At the ωB97M-V//ωB97X-D3(BJ) level, the gas-phase dissociation BMe(OH)⁺ → BMe⁺ + OH (remark: not checked against measurements) shows a dissociation energy at 0 K of 7.83 eV.
According to HSE06 (partly with r2SCAN force constants) + T-matrix and Boltzmann transport, Ti on Ga's site in β-Ga2O3 in C2/m (octahedral Ga site, charge +1, no free-carrier scattering, 1e20 defects/cm³, averaged over directions) (remark: the same calculation in r2SCAN missed its lab check on dopants that give free carriers; the defect's scattering is probably a little low; the change in the bonds probably reaches beyond the atoms calculated) has a LTC at 300 K with the defect modelled solely by changes in interatomic force constants of 15.6 W/m-K.
According to HSE06-D3(BJ)//r2SCAN+rVV10, the reaction HfCl4 → HfCl3* + Cl* at a full inhibitor layer of (dimethylamino)trimethylsilane (bound by SiMe3(NMe2) + H* → SiC3H9* + C2H7N; 3.4 per nm²) on amorphous InGaZnO4 with 6.9 OH per nm² (1.16 nm² cell) (remark: not checked against measurements; one patch of a glass that a learned potential made; the slab has a lower form) has a reaction energy to the adsorbed products, relative to the separated reactants of 0.60 eV.
According to HSE06 + Boltzmann transport with a constant mean free path, tetragonal Ca2SnGe2 in P4/mbm (cell and coordinates from the r²SCAN meta-GGA) (remark: the same calculation in r2SCAN missed its lab check) has a normal Hall coefficient at 295 K (low field along a, negative for n-type conduction) of -0.776 ×10⁻¹⁰ m³/C, a low-field ordinary Hall coefficient RH at 295 K for B ∥ c of 6.65 ×10⁻¹⁰ m³/C and a directionally averaged low-field Hall coefficient R0 at T = 295 K of 1.70 ×10⁻¹⁰ m³/C.
According to transition-state theory on HSE06-D3(BJ)//r2SCAN+rVV10, the reaction O-H* + HfCp(NMe2)3 → O-Hf(C5H5)(NMe2)2* + HNMe2 (HfCp(NMe2)3 = (cyclopentadienyl)tris(dimethylamido)hafnium) at a full inhibitor layer of butanoic acid (bound by nPrCOOH + OH* → C4H7O2* + H2O; 5.0 per nm²) on amorphous HfO2 with 6.7 OH per nm² (1.19 nm² cell, gas at 10 Pa) (remark: not checked against measurements; from a constrained structure, not a true saddle; one patch of a glass that a learned potential made; the final products' energy is unknown; with estimated vibrations) has a log10 of the site-normalized net reaction rate in s⁻¹ at 150 °C, with competing channels neglected of -105.0, a log10 of the site-normalized net reaction rate in s⁻¹ at 250 °C, with competing channels neglected of -86.3 and a log10 of the site-normalized net reaction rate in s⁻¹ at 350 °C, with competing channels neglected of -73.6.
At the DFT-HSE06 level, the point defect C_O in α-quartz silica (lowest-energy structure taken separately for each charge) (remark: not checked against measurements) shows a (0/−) defect level above the top of the valence band of 5.13 eV, a dε(0/-1)/dP, referenced to the VBM of -19 meV/GPa and a shift per unit pressure of the (0/-1) trap depth measured from the conduction band edge, EC − ET of 124 meV/GPa.
According to ωB97M-V//ωB97X-D3(BJ), the gas-phase dissociative electron attachment e⁻ + InMe(SMe) → In(SMe) + CH3⁻ (remark: not checked against measurements) has a thermodynamic threshold energy at 0 K of 0.85 eV.
According to r2SCAN+rVV10//rev-vdW-DF2, the reaction Ru(hfac)2* + H* → Ru(hfac)* + Hhfac* on Ru(0001) (Hhfac: hexafluoroacetylacetone (enol), hfac: hexafluoroacetylacetonate) (remark: this method puts whole depositions too far uphill) has a reaction energy at infinite separation of the adsorbed species of 0.96 eV.
According to ωB97M-V//ωB97X-D3(BJ), the reaction IrCl(NH2)⁺(g) → IrCl(g) + NH2⁺(g) (remark: not checked against measurements) has a dissociation energy at 0 K of 5.67 eV.
At the DFT-r2SCAN level, Ti substitution for Si at the (011) TB in MnP-type NiSi (most favorable segregation site, 1 solute per 0.66 nm²) shows a nearest Ni neighbour distance from the Ti solute of 2.36 Å, a nearest Si neighbour distance from the Ti solute of 2.68 Å, a net Bader charge of the Ti solute of 1.45 e, a μ_Hirshfeld(Ti solute) of 0.00 μ_B and a V_Vor(Ti solute) of 13.7 Å3.
According to DFT-r2SCAN, the point defect Ni_C in diamond (carbon) (net spin moment: 1 μB for charge +1, 2 μB for charge 0) (remark: the spin is unsure; this method missed its lab check) has a (+/0) defect level above the top of the valence band of 1.11 eV and a (+/0) defect level below the bottom of the conduction band of 3.25 eV.
At the ωB97X-D3(BJ) level, the gas-phase oxidative addition Rh(Me-amd)(CO) + H2O → RhH(Me-amd)(OH)(CO) (Me-amd: N,N'-dimethylacetamidinate) shows an entropy of activation at 298 K and 1 bar (singlet pathway, from separated reactants) of -156.5 J/(mol K) and a ZPE(TS) − ΣZPE(isolated reactants) for the singlet path of -1.4 kJ/mol.